Calculated properties

We ran WC on the (10-10) surface of TiNbRu4Al2 in R-3m (3.7 Å film) (remark: doubtful: it includes the strain energy of another functional's geometry) and found that its γ_surf is 3.1 J/m2.

When the (100) surface of alpha-CdSO4 in Pmn21 (9.8 Å film) is calculated with LDA (remark: doubtful: it includes the strain energy of another functional's geometry), the γ_surf is 0.6 J/m2.

We ran GGA-PBE on the (100) Ga2Zr3 surface in P4/mbm, tetragonal (10.9 Å film) (remark: doubtful: it includes the strain energy of another functional's geometry) and found that its γ_surf is 2.1 J/m2.

When a (010)-oriented surface of ditantalum pentoxide (Ta2O5) in Cmmm, orthorhombic (6.5 Å film) is calculated with GGA-PBE (remark: doubtful: it includes the strain energy of another functional's geometry), the γ_surf is 0.6 J/m2.

We ran PET-OMAD-S (machine-learned potential) on the (100) Zr4CAs4 surface in I4/mmm, tetragonal (4.6 Å film) and found that its γ_surf is 0.7 J/m2.

When the (010) surface of In3GaTe4 in P-1 (7.0 Å film) is calculated with PET-OMat-S (machine-learned potential), the γ_surf is 0.3 J/m2.

When the (10-10) Al3NbTi2 surface in P-3m1, trigonal (7.8 Å film) is calculated with GGA-PBEsol, the γ_surf is 2.0 J/m2.

When the (10-10) 6H-zinc monosulfide surface (4.4 Å film) is calculated with PBE+D4 (remark: doubtful: it includes the strain energy of another functional's geometry), the γ_surf is 1.0 J/m2.

When the (11-20) ordered In0.5Ga0.5N surface in R3m, rhombohedral (10.1 Å film) is calculated with GGA-PBEsol, the γ_surf is 1.4 J/m2.

We ran rev-vdW-DF2 on the (100) ordered InAs0.5Sb0.5 surface in Pmn2_1, orthorhombic (9.1 Å film) (remark: doubtful: it includes the strain energy of another functional's geometry) and found that its γ_surf is 0.5 J/m2.

We ran PW91 on the (100) ordered Mg0.5Zn0.5O surface in Pmn2_1, orthorhombic (8.2 Å film) (remark: doubtful: it includes the strain energy of another functional's geometry) and found that its γ_surf is 1.3 J/m2.

We ran PW91 on the (001) Li2HOI surface in Pnma, orthorhombic (6.5 Å film) (remark: doubtful: it includes the strain energy of another functional's geometry) and found that its γ_surf is 0.2 J/m2.

When the (100) Ag2Mo3 surface in C2/m, monoclinic (6.8 Å film) is calculated with rev-vdW-DF2 (remark: doubtful: it includes the strain energy of another functional's geometry), the γ_surf is 3.0 J/m2.

We ran GGA-PBE on the (001) NaCl-type aluminium arsenide surface (13.1 Å film) (remark: doubtful: it includes the strain energy of another functional's geometry) and found that its γ_surf is 0.4 J/m2.

When the (10-10) Mg2Ba surface in P6_3/mmc, hexagonal (16.8 Å film) is calculated with PET-MAD-S 1.6 (machine-learned potential), the γ_surf is 0.5 J/m2.

We ran GGA-PBE on the (100) Si5C3Ge2 surface in C2, monoclinic (11.4 Å film) (remark: doubtful: it includes the strain energy of another functional's geometry) and found that its γ_surf is 1.6 J/m2.